[rVV10] trigonal TiZrTaSe6 (P3m1): softest optical mode frequency at q = 0 (negative if unstable) = 21.35 cm-1
[PET-MAD-S 1.6+D3(BJ) (machine-learned potential)] trigonal Zr2TiS4Se2 (P3m1): softest optical mode frequency at q = 0 (negative if unstable) = 20.92 cm-1
[PET-OMAD-S (machine-learned potential)] trigonal Ca3Cu2Cd2P4 (P-3m1): softest optical mode frequency at q = 0 (negative if unstable) = 59.07 cm-1
[SevenNet-l3i5 (machine-learned potential)] YIn5AlN7 (R3m): softest optical mode frequency at q = 0 (negative if unstable) = -37.75 cm-1
[MACE-MPA-0 (machine-learned potential)] rhombohedral Al5B2P2As5 (R3m): softest optical mode frequency at q = 0 (negative if unstable) = 40.87 cm-1
[vdW-DF-cx] tetragonal Mg2AuAlTe4 (I-42m): softest optical mode frequency at q = 0 (negative if unstable) = 20.03 cm-1
[DFT (LDA)] cubic MgCdGe (F-43m): softest optical mode frequency at q = 0 (negative if unstable) = 141.8 cm-1
[MACE-MPA-0 (machine-learned potential)] monoclinic YbYO4 (Cm): softest optical mode frequency at q = 0 (negative if unstable) = 93.69 cm-1
[DFT (PBEsol)] Rh2Pd3Pt3 (C222): softest optical mode frequency at q = 0 (negative if unstable) = 88.18 cm-1
[MACE-MPA-0 (machine-learned potential)] monoclinic MnCr2Co3 (C2/m): softest optical mode frequency at q = 0 (negative if unstable) = 118.8 cm-1
[PET-OMAD-S (machine-learned potential)] tetragonal TiTa2Ge2 (P4/mbm): softest optical mode frequency at q = 0 (negative if unstable) = 81.89 cm-1
[PBEsol+D3] tetragonal CO2 (P4_2/mnm), 1 GPa: softest optical mode frequency at q = 0 (negative if unstable) = 131.6 cm-1
[hybrid DFT (HSE06)] tetragonal TaCu2 (I4/mmm): softest optical mode frequency at q = 0 (negative if unstable) = 136.7 cm-1
[PET-OMat-S (machine-learned potential)] tetragonal Pb2MgSeTe2 (I4/mmm): softest optical mode frequency at q = 0 (negative if unstable) = -131.8 cm-1
[hybrid DFT (HSE06)] TaCu3 (Fm-3m): softest optical mode frequency at q = 0 (negative if unstable) = 154.2 cm-1
[DFT (PBEsol)] tetragonal CrMnRh4Al2 (P4/mmm): softest optical mode frequency at q = 0 (negative if unstable) = 125.6 cm-1